SnAg (No. 166), constrained to the AgAl lattice
functional: DFT (PBE)
density of states within about 0.2 eV of the Fermi level: 0.303 states/eV per atom

NbMoHfN₃ (No. 44), at a pressure of 16 GPa
functional: DFT (PBE)
density of states within about 0.2 eV of the Fermi level: 0.372 states/eV per atom

PbSi₃C₂Ge₂ (No. 35), -3% strain along [001], no Poisson relaxation
functional: DFT (PBE)
density of states within about 0.2 eV of the Fermi level: 0.308 states/eV per atom
energy relative to the unstrained cell: 5.989 meV/atom
uniaxial stress, positive in tension: -3.783 GPa

Ru₂NbTi (No. 225)
functional: DFT (PBE)
remark: doubtful
density of states within about 0.2 eV of the Fermi level: 0.896 states/eV per atom

RuVO4 (Cmmm)
functional: DFT (PBE)
density of states within about 0.2 eV of the Fermi level: 0.575 states/eV per atom

CuAl (No. 187), constrained to the TiCu lattice
functional: DFT-LDA
density of states within about 0.2 eV of the Fermi level: 0.280 states/eV per atom
mean Fermi velocity: 9.646 10⁵ m/s

MgPbBi2 (P4/mmm), +2.4% biaxial strain in the (001) plane, other dimensions held
functional: DFT-LDA
density of states within about 0.2 eV of the Fermi level: 0.497 states/eV per atom
mean Fermi velocity: 9.091 10⁵ m/s
mean in-plane stress, positive in tension: 2.194 GPa

GeSb₂S₄ (No. 166), (0001)-plane biaxial strain: +1%
functional: r2SCAN+rVV10
density of states within about 0.2 eV of the Fermi level: 0.368 states/eV per atom
energy relative to the unstrained cell: 2.116 meV/atom
mean in-plane stress, positive in tension: 1.440 GPa